DD-RSH-CAM, with the vacuum from r²SCAN+rVV10 gives the (100) surface of Be2TeSe (space group P-4m2) an ionisation energy (DD-RSH-CAM) of 6.00 eV and an E_vac − E_CBM (DD-RSH-CAM) of 3.08 eV. DD-RSH-CAM, with the vacuum from r²SCAN+rVV10 predicts that a (110)-oriented HgZn3S4 surface (space group I-42m, #121) has an ionisation energy (DD-RSH-CAM) of 6.93 eV and an E_vac − E_CBM (DD-RSH-CAM) of 3.95 eV. DD-RSH-CAM, with the vacuum from r²SCAN+rVV10 gives a (0001)-oriented CsSbO3 surface (space group R-3, #148) (atoms: as cut) an ionisation energy (DD-RSH-CAM) of 6.03 eV and an E_vac − E_CBM (DD-RSH-CAM) of -0.03 eV. DD-RSH-CAM, with the vacuum from r²SCAN+rVV10 gives the (100) surface of AuAlI4 (space group I-4) an ionisation energy (DD-RSH-CAM) of 6.90 eV and an E_vac − E_CBM (DD-RSH-CAM) of 2.48 eV.